{"compound": "CdI2-type HfSe₂", "system": "+3% [0001] uniaxial strain", "method": "LDA", "conduction-band effective mass [mₑ]": 0.42}
{"compound": "tetragonal BaAl₂TiO₆", "space_group": "P4/mmm", "system": "using the BaAl₂HfO₆ cell parameters", "method": "r2SCAN", "conduction-band effective mass [mₑ]": 1.06}
{"compound": "orthorhombic InS", "space_group": "Pnnm", "system": "+3% [100] uniaxial strain", "method": "GLLB-SC", "conduction-band effective mass [mₑ]": 0.65, "experiment": "unstrained InS (orthorhombic, Pnnm): electron mass = 0.4 m_e"}
{"compound": "Cd6ZnTe7", "space_group": "R3m", "method": "PBEsol", "conduction-band effective mass [mₑ]": 0.06}
{"compound": "orthorhombic Hf₂SnGeO₈", "space_group": "Cmmm", "system": "using the Hf₂TiGeO₈ cell parameters", "method": "r2SCAN+rVV10", "conduction-band effective mass [mₑ]": 0.39}
{"compound": "trigonal Ba₃MgTa₂O₉", "space_group": "P3̄m1", "system": "under an applied pressure of 3 GPa", "method": "PBEsol", "conduction-band effective mass [mₑ]": 0.66}
{"compound": "orthorhombic Cd₈SeTe₇", "space_group": "Pmm2", "method": "PBEsol", "conduction-band effective mass [mₑ]": 0.05}
{"compound": "trigonal HfO₂", "space_group": "P3₁21", "method": "AM05+U", "conduction-band effective mass [mₑ]": 0.62}
{"compound": "orthorhombic Al₃N₂P", "space_group": "Cmc2₁", "method": "r2SCAN", "conduction-band effective mass [mₑ]": 0.39}
{"compound": "orthorhombic Cs₃AsO₂S₂", "space_group": "Imm2", "method": "vdW-DF3-opt1", "conduction-band effective mass [mₑ]": 0.41}
{"compound": "C14H14I6Sn", "space_group": "Cc", "system": "at 3 GPa", "method": "LDA", "remark": "doubtful: the gap is so narrow that the bands may be inverted", "conduction-band effective mass [mₑ]": 0.28}
{"compound": "tetragonal Rb₂NbSeCl₅", "space_group": "I4mm", "method": "PBEsol+U", "remark": "doubtful", "conduction-band effective mass [mₑ]": 2.01}
{"compound": "BaTiO3", "space_group": "Amm2", "method": "revTPSS", "conduction-band effective mass [mₑ]": 0.63, "experiment": "BaTiO3 (phase not stated): electron mass = 10 m_e (smallest effective mass, slightly oxygen-deficient)"}
{"compound": "MgGeAs2", "space_group": "I-42d", "system": "at 1 GPa", "method": "WC", "conduction-band effective mass [mₑ]": 0.06}
{"compound": "monoclinic Cd₅HgS₅Se", "space_group": "Cm", "method": "GLLB-SC", "conduction-band effective mass [mₑ]": 0.13}
{"compound": "tetragonal CS₂", "space_group": "P4₂/mnm", "system": "under an applied pressure of 2 GPa", "method": "mBJ", "conduction-band effective mass [mₑ]": 1.16}
{"compound": "tetragonal SbICl₆", "space_group": "P4̄2₁m", "method": "HSE06+D3", "conduction-band effective mass [mₑ]": 2.40}
{"compound": "triclinic Mg₄SiGe₃P₂As₆", "space_group": "P1", "system": "+0.75% [001] uniaxial strain", "method": "r2SCAN", "remark": "doubtful", "conduction-band effective mass [mₑ]": 0.67}
{"compound": "tetragonal MgBeSi₂P₄", "space_group": "I4̄", "method": "PBEsol", "conduction-band effective mass [mₑ]": 0.42}
{"compound": "orthorhombic C₃H₃BrO₂", "space_group": "Cmc2₁", "system": "under an applied pressure of 1 GPa", "method": "vdW-DF-C09", "remark": "doubtful", "conduction-band effective mass [mₑ]": 4.24}
{"compound": "Ga2Al4P3Sb3", "space_group": "P-4m2", "system": "-2.4% biaxial strain in the (001) plane", "method": "HSE06", "conduction-band effective mass [mₑ]": 0.27}
{"compound": "rhombohedral InTlF₆", "space_group": "R3̄", "system": "using the BiTlF₆ cell parameters", "method": "PBEsol", "remark": "doubtful: it relaxed to a cell whose proportions differ from the given one's by over 8%", "conduction-band effective mass [mₑ]": 0.45}
{"compound": "monoclinic Mg₄ZnCdO₆", "space_group": "C2", "method": "PBEsol", "conduction-band effective mass [mₑ]": 0.28}
{"compound": "orthorhombic LaLuO₃", "space_group": "Pnma", "method": "PBEsol", "conduction-band effective mass [mₑ]": 1.90}
{"compound": "triclinic C₁₁H₈BrN₃O", "space_group": "P1̄", "system": "under an applied pressure of 3 GPa", "method": "rev-vdW-DF2", "remark": "doubtful", "conduction-band effective mass [mₑ]": 2.47}
{"compound": "trigonal CaBeNH", "space_group": "P3m1", "method": "PBEsol", "conduction-band effective mass [mₑ]": 0.59}
{"compound": "rhombohedral CuInSi₂O₆", "space_group": "R3", "method": "PBEsol", "remark": "doubtful: the gap is so narrow that the bands may be inverted", "conduction-band effective mass [mₑ]": 0.36}
{"compound": "WMo₂S₆", "system": "two-dimensional crystal", "method": "HSE06", "conduction-band effective mass [mₑ]": 0.34}
{"compound": "monoclinic BiAs₇Se₁₂", "space_group": "Pm", "method": "HSE06+D3(BJ)", "conduction-band effective mass [mₑ]": 0.30}
{"compound": "hexagonal SrNiO3", "space_group": "P63/mmc", "system": "at 6 GPa", "method": "rev-vdW-DF2", "conduction-band effective mass [mₑ]": 1.16}
{"compound": "orthorhombic Al₅B₂P₅As₂", "space_group": "Imm2", "method": "r2SCAN", "conduction-band effective mass [mₑ]": 0.40}
{"compound": "beta-TeO₂", "system": "under an applied pressure of 4 GPa", "method": "rev-vdW-DF2", "conduction-band effective mass [mₑ]": 0.58}